First-principles data

Crystal, Symmetry, Case, Theory, Remark, Result
amorphous Al2O3 film on bixbyite-phase In2O3(001), -, O atom (bonded to 1 H at 0.97 Å and 2 Al at 1.83 to 1.90 Å; bonded to the added H; 1.7 Å into the amorphous Al2O3 from the interface) at W on In's site with added H (charge +4; at the interface) in a stack, r2SCAN ΔSCF on HSE06 geometries, atoms' shifts narrowly missed their lab check; one small model of the interface; includes a wider rearrangement of the stack, O 1s binding energy shift with respect to the same atom without the defect 3.30 eV
diffusion of Mg in bulk bcc Mo, -, -, r2SCAN, this method missed its lab check, activation energy for diffusion (including any defect formation energy) 4.31 eV
ordered Hf0.5Zr0.5O2, #7, "F_{O}-Al_{Hf} pair, polar orthorhombic phase, Hf and Zr in alternate (001) planes, charge +1, spin 1/2, on the O site with 2 Hf and 1 Zr at a mean 2.11 Å, about C1 symmetry, nucleus: O with 1 Al at 1.88 Å and 2 Zr at 2.05 to 2.22 Å, 2.65 Å from the atom with the most spin", r2SCAN on HSE06 geometries, "a lower, rearranged state exists", spin-up minus spin-down electron count in the atom's Voronoi cell 0.048 electrons
V_N + 2H defect close to the Si2N2O/Si(001) interface, -, "d_int = 0.2 Å (in Si, from interface #1)", HSE06, one site in one model; this method missed its lab check, 0/-1 trap level above the silicon valence band edge 0.99 eV
SiH3CH3 adsorbate on Si-terminated NbSi2(10-12) bearing 6.5 Br atoms nm⁻², -, lateral cell area: 1.53 nm², RPBE//rev-vdW-DF2, the same calculation in rev-vdW-DF2 missed its lab check on clean surfaces; the surface itself rearranges; an adsorbed state may be short-lived; it binds differently on the clean surface, adsorption energy difference from the bare surface (positive if weaker) 0.29 eV
hydroxylated alpha-phase Al2O3 (0001) with 15.3 × 10¹⁴ bridging OH groups per cm², -, "Ta atom (in Br5Ta; bonded to 5 Br, and to O of the surface) of reacted TaBr5 (turned into Br5HOTa (with OH from the slab, with no bond to the surface)), surface coverage 0.73 nm⁻²", PBEsol ΔSCF on r2SCAN+rVV10 geometries, "not checked against measurements; other products may be lower; less sure, as electrons probably drifted into a level that the hole pulls down; less sure for a transition metal in a compound", XPS chemical shift of Ta 4f7/2 vs. Ta bonded to 5 Br in TaBr5(g) -2.58 eV
amorphous In-Ga oxide (In:Ga = 1:2), -, "O atom (bonded to 1 In and 2 Ga; 3.06 Å from the defect) at an O vacancy (charge 0; the missing O was bonded to 2 In and 1 Ga; nearest metals In at 1.6 Å, Ga at 1.8 Å, In at 2.7 Å, Ga at 3.0 Å and Ga at 3.3 Å)", r2SCAN, such values missed their lab check; a learned potential made the glass, C_Q(¹⁷O) 4.47 MHz; EFG tensor asymmetry 0.76
gaseous Ti(OMe), -, name: methoxotitanium, binary-encounter-Bethe (BEB) theory on G0W0 levels//ωB97X-D3(BJ), not checked against measurements; a ground state's spin is unsure, maximum total EI cross section 10.4 Å²; energy of the electron-impact ionisation cross-section maximum 71 eV